Y5Hf (Cmmm) by DFT-r2SCAN → ωp 2.78 eV, rms Fermi velocity ⟨v_F²⟩^(1/2) 2.82 ×10⁵ m/s, ρλ 19.2 ×10⁻¹⁶ Ω m², min. plasma freq. 2.56 eV, largest principal plasma frequency 2.88 eV, best-axis ρλ 17.7 ×10⁻¹⁶ Ω m²
Remeika phase Sm3Rh4Sn13 by DFT-r2SCAN → imaginary part of the interband dielectric function at 3 eV 18, imaginary part of the interband dielectric function at 5 eV 8.8
U3Co3Sb4 (I-43d) by DFT-r2SCAN → local magnetic moment on U 2.01 μB, local magnetic moment on Co -1.30 μB, local magnetic moment on Sb -0.08 μB
Fe3Pd6Pt (P21/m) by DFT-r2SCAN → ωp 3.92 eV, rms Fermi velocity ⟨v_F²⟩^(1/2) 4.01 ×10⁵ m/s, ρλ 18.3 ×10⁻¹⁶ Ω m², min. plasma freq. 3.78 eV, largest principal plasma frequency 4.15 eV, best-axis ρλ 15.8 ×10⁻¹⁶ Ω m²
SrCu6As4 (I4/mmm) by DFT-r2SCAN → 4d-projected local density of states at the Fermi level per eV per strontium atom 0.15, 3d-projected local density of states at the Fermi level per eV per copper atom 0.18, 4s-projected local density of states at the Fermi level per eV per arsenic atom 0.027, 4p-projected local density of states at the Fermi level per eV per arsenic atom 0.46
CoPtCu (Pmmn) by DFT-r2SCAN → magnitude of ms(Co) with SOC 2.15 μB, magnitude of ms(Pt) with SOC 0.27 μB
Na9U3Si4O20F2 (P2/m) by r2SCAN+U → electron occupation of the 2p subshell per oxygen atom 4.9, occupied O 2p band center relative to the valence band maximum -4.12 eV, electron occupation of the 2p subshell per fluorine atom 5.8, occupied F 2p band center relative to the valence band maximum -4.12 eV
ZrAgB (P-3m1) by DFT-r2SCAN → average Bader charge of Zr 1.39 e, average Bader charge of Ag -0.46 e, average Bader charge of B -0.93 e